amorphous phase of In-Ga-Zn-O with 5:1:6 cation stoichiometry, O atom (bonded to 1 In, 1 Ga and 1 Zn; 3.40 Å from the defect) at an O vacancy (charge +2; the missing O was bonded to 2 In and 2 Zn; nearest metals In at 2.2 Å, Zn at 2.2 Å, Zn at 2.2 Å, In at 2.3 Å and Zn at 3.6 Å) by DFT (r2SCAN) (remark: such values missed their lab check; a learned potential made the glass; includes a lasting rearrangement of the glass) → C_Q(¹⁷O) 6.26 MHz, ηQ 0.35
amorphous In-Zn oxide (In:Zn = 2:1), O atom (bonded to 2 In and 1 Zn; 3.22 Å from the defect) at an O vacancy holding one H (charge -1; as H on metal; the missing O was bonded to 3 In and 1 Zn; nearest metals In at 1.8 Å, In at 2.0 Å, Zn at 2.1 Å, In at 3.2 Å and In at 3.4 Å) by DFT (r2SCAN) (remark: such values missed their lab check; a learned potential made the glass; it may ionize in a larger cell; metals trap two of the electrons, and in HSE06 such forms are almost never as stable as charge +1; includes a lasting rearrangement of the glass) → C_Q(¹⁷O) 4.79 MHz, ηQ 0.74
amorphous In-Ga-Zn oxide (In:Ga:Zn = 2:2:1), O atom (bonded to 2 In and 1 Ga; 2.53 Å from the defect) at interstitial H (charge +1; as a hydroxyl; nearest metals Ga at 2.4 Å, In at 2.5 Å, Ga at 2.5 Å, Zn at 2.6 Å and Ga at 2.9 Å) by DFT (r2SCAN) (remark: such values missed their lab check; a learned potential made the glass) → C_Q(¹⁷O) 5.81 MHz, ηQ 0.23
amorphous Ga2O3, O atom (bonded to 3 Ga at 1.88 to 1.90 Å) (the 2nd highest in coupling of 3 such), defect-free, quenched sample 1 by r2SCAN with semicore states (remark: such values missed their lab check; a learned potential made the glass) → C_Q(¹⁷O) 5.99 MHz
amorphous In-Ga-Zn oxide (In:Ga:Zn = 5:1:3), O atom (bonded to 3 In and 1 Zn; 3.12 Å from the defect) (the higher in coupling of 2 such) at an O vacancy holding one H (charge +1; as H on metal; the missing O was bonded to 3 In and 1 Zn; nearest metals In at 2.0 Å, In at 2.4 Å, In at 2.5 Å, Zn at 2.9 Å and In at 3.4 Å) by HSE06 on r2SCAN geometries (remark: such values missed their lab check; a learned potential made the glass; the structure isn't a minimum in HSE06) → C_Q(¹⁷O) 1.48 MHz
InGaZnO₄ (amorphous, quench rate = 270 K/ps), O atom (bonded to 1 In and 2 Zn at 1.84 to 2.03 Å), pristine structure from quench run 3 by LAK on r2SCAN geometries (remark: such values missed their lab check; a learned potential made the glass) → C_Q(¹⁷O) 3.73 MHz
amorphous phase of In-Ga-Zn-O with 2:1:1 cation stoichiometry, O atom (bonded to 2 In and 2 Zn at 1.91 to 2.28 Å), pristine structure from quench run 1 by DFT (r2SCAN) (remark: such values missed their lab check; a learned potential made the glass; the sign means little, as η is near 1) → C_Q(¹⁷O) 2.22 MHz, ηQ 0.94
amorphous Ga-Zn oxide (Ga:Zn = 2:1), O atom (bonded to 1 Ga and 2 Zn; to 2 Ga and 2 Zn without the defect; 3.23 Å from the defect) at an O vacancy (charge +2; the missing O was bonded to 2 Ga and 1 Zn; nearest metals Zn at 2.6 Å, Ga at 2.9 Å, Ga at 3.0 Å, Ga at 3.1 Å and Ga at 3.2 Å) by HSE06 on r2SCAN geometries (remark: such values missed their lab check; a learned potential made the glass; the sign means little, as η is near 1) → C_Q(¹⁷O) -3.74 MHz
amorphous In-Ga-Zn oxide (In:Ga:Zn = 1:3:2), O atom (bonded to 1 In and 2 Ga; 2.97 Å from the defect) at an O vacancy holding two H (charge +2; as one H on metal and a hydroxyl; the missing O was bonded to 2 In, 1 Ga and 1 Zn; nearest metals Ga at 1.7 Å, In at 2.2 Å, Zn at 2.6 Å, In at 2.7 Å and Ga at 3.7 Å) by LAK on r2SCAN geometries (remark: such values missed their lab check; a learned potential made the glass) → C_Q(¹⁷O) 3.77 MHz
a-GaZnO (Ga:Zn = 1:5), O atom (bonded to 1 Ga and 3 Zn; 2.44 Å from the defect) at an O vacancy holding one H (charge -1; as H on metal; the missing O was bonded to 2 Ga and 1 Zn; nearest metals Ga at 1.7 Å, Zn at 1.8 Å, Ga at 2.5 Å, Zn at 3.1 Å and Zn at 3.3 Å) by DFT (r2SCAN) (remark: such values missed their lab check; a learned potential made the glass; metals trap two of the electrons, and in HSE06 such forms are almost never as stable as charge +1; the sign means little, as η is near 1) → C_Q(¹⁷O) 3.14 MHz, ηQ 0.94
amorphous In-Ga-Zn oxide (In:Ga:Zn = 2:1:2), O atom (bonded to 2 In and 2 Ga; 3.69 Å from the defect) at an O vacancy (charge 0; the missing O was bonded to 1 In, 1 Ga and 1 Zn; nearest metals Zn at 1.7 Å, In at 1.8 Å, Ga at 2.4 Å, Zn at 2.9 Å and In at 3.2 Å) by LAK on r2SCAN geometries (remark: such values missed their lab check; a learned potential made the glass; the sign means little, as η is near 1) → C_Q(¹⁷O) -2.48 MHz
amorphous phase of In-Ga-Zn-O with 3:1:1 cation stoichiometry, O atom (bonded to 2 In and 1 Ga; 3.84 Å from the defect) at an O vacancy holding one H (charge +1; as H on metal; the missing O was bonded to 3 In; nearest metals In at 2.1 Å, In at 2.1 Å, In at 2.1 Å, Ga at 3.5 Å and In at 3.8 Å) by DFT (r2SCAN) (remark: such values missed their lab check; a learned potential made the glass) → C_Q(¹⁷O) 5.12 MHz, ηQ 0.42
amorphous Ga-Zn oxide (Ga:Zn = 5:1), O atom (bonded to 3 Ga and 1 Zn at 1.90 to 2.03 Å), defect-free, quenched sample 1 by LAK on r2SCAN geometries (remark: such values missed their lab check; a learned potential made the glass) → C_Q(¹⁷O) -1.59 MHz
amorphous phase of In-Ga-Zn-O with 1:2:1 cation stoichiometry, O atom (bonded to 1 In, 1 Ga and 1 Zn; 2.88 Å from the defect) at an O vacancy holding two H (charge +2; as one H on metal and a hydroxyl; the missing O was bonded to 1 In, 2 Ga and 1 Zn; nearest metals Ga at 1.7 Å, Ga at 2.2 Å, In at 2.4 Å, Zn at 2.5 Å and Zn at 3.6 Å) by HSE06 on r2SCAN geometries (remark: such values missed their lab check; a learned potential made the glass; the sign means little, as η is near 1) → C_Q(¹⁷O) 4.91 MHz
amorphous phase of In-Ga-Zn-O with 4:2:3 cation stoichiometry, O atom (bonded to 2 In and 2 Ga; to 1 In and 2 Ga without the defect; 3.23 Å from the defect) at an O vacancy holding one H (charge -1; as H on metal; the missing O was bonded to 2 In and 1 Zn; nearest metals In at 1.7 Å, In at 2.1 Å, Zn at 2.1 Å, In at 3.4 Å and In at 3.5 Å) by HSE06 on r2SCAN geometries (remark: such values missed their lab check; a learned potential made the glass; metals trap two of the electrons, and in HSE06 such forms are almost never as stable as charge +1; the sign means little, as η is near 1) → C_Q(¹⁷O) 2.96 MHz
amorphous phase of In-Ga-Zn-O with 1:4:1 cation stoichiometry, O atom (bonded to 2 In and 1 Ga at 1.85 to 2.14 Å), pristine structure from quench run 2 by LAK on r2SCAN geometries (remark: such values missed their lab check; a learned potential made the glass) → C_Q(¹⁷O) 4.78 MHz